According to SevenNet-0 (machine-learned potential), monoclinic MoCrLa$_2$O$_8$ (space group C2) ([001] axis strained uniaxially by +3%) has a strain-induced change in total energy of 2.105 meV/atom and a σ (uniaxial, tension positive) of 0.512 GPa.
At the N12 level, In3Ga2P4Sb (space group R3m) (-0.8% biaxial strain in the (0001) plane) shows a strain-induced change in total energy of 1.469 meV/atom and a mean in-plane stress (negative in compression) of -1.127 GPa.
According to DFT-PBEsol, AgGaTe2 (space group I-42d) (+3% biaxial strain in the (110) plane) has a strain-induced change in total energy of 13.34 meV/atom and a mean in-plane stress (negative in compression) of 2.345 GPa.
At the DFT-PBEsol level, tetragonal GeS$_2$ (space group I$\bar{4}$2d) ([110] axis strained uniaxially by +2.4%) shows a strain-induced change in total energy of 0.703 meV/atom and a σ (uniaxial, tension positive) of 0.410 GPa.
According to r2SCAN+D3(BJ), InS (space group R3m) (-2.4% biaxial strain in the (0001) plane) has a strain-induced change in total energy of 10.35 meV/atom and a mean in-plane stress (negative in compression) of -2.666 GPa.
According to r2SCAN+rVV10, rhombohedral SnPS$_3$ (space group R$\bar{3}$) ([11$\bar{2}$0] axis strained uniaxially by -1%) has a strain-induced change in total energy of -0.080 meV/atom and a σ (uniaxial, tension positive) of 0.081 GPa.
At the PET-OMat-S+D3(BJ) (machine-learned potential) level, BaMg2SeS2 (space group Immm) (+3% uniaxial strain along [001]) shows a strain-induced change in total energy of 5.488 meV/atom and a σ (uniaxial, tension positive) of 2.377 GPa.
According to PET-OMat-S (machine-learned potential), orthorhombic TiSi$_3$C$_4$ (space group Amm2) ((001) biaxial strain, ε = -1%) has a strain-induced change in total energy of 2.288 meV/atom and a mean in-plane stress (negative in compression) of -3.300 GPa.
According to DFT (LDA), orthorhombic IrAsTe (space group Pmn2$_1$) ((100) biaxial strain, ε = +1%) has a strain-induced change in total energy of 3.042 meV/atom and a mean in-plane stress (negative in compression) of 2.431 GPa.
According to EAM (force field), tetragonal MoW$_2$Ta$_2$ (space group I4mm) ([100] axis strained uniaxially by +3%) has a strain-induced change in total energy of 10.65 meV/atom and a σ (uniaxial, tension positive) of 6.645 GPa.
At the DFT-PBEsol level, rhombohedral AlIn$_2$ScN$_4$ (space group R$\bar{3}$m) (+3.6% biaxial strain in (0001), no Poisson relaxation) shows a strain-induced change in total energy of 41.36 meV/atom and a mean in-plane stress (negative in compression) of 15.60 GPa.
According to DFT (LDA), HfSiO4 (space group I41/amd) (+3% biaxial strain in the (001) plane) has a strain-induced change in total energy of 23.54 meV/atom and a mean in-plane stress (negative in compression) of 11.57 GPa.
According to GFN1-xTB (tight binding), tetragonal SnGeSi$_6$ (space group P$\bar{4}$2m) ((001) biaxial strain, ε = -2.4%) has a strain-induced change in total energy of 10.49 meV/atom and a mean in-plane stress (negative in compression) of -3.084 GPa.
At the DFT-r2SCAN level, wurtzite SiC (+1.5% shear, axes [1$\bar{1}$00] and [11$\bar{2}$0]) shows a strain-induced change in total energy of 1.549 meV/atom and a shear stress of 3.201 GPa.
According to r2SCAN+D3(BJ), cinnabar-type HgSe ((11$\bar{2}$0) biaxial strain, ε = -1.5%) has a strain-induced change in total energy of 2.025 meV/atom and a mean in-plane stress (negative in compression) of -0.845 GPa.
At the PET-OMat-S (machine-learned potential) level, trigonal Pb$_2$MgSe$_3$ (space group P$\bar{3}$m1) (+2.4% biaxial strain in (0001), no Poisson relaxation) shows a strain-induced change in total energy of 9.697 meV/atom and a mean in-plane stress (negative in compression) of 2.296 GPa.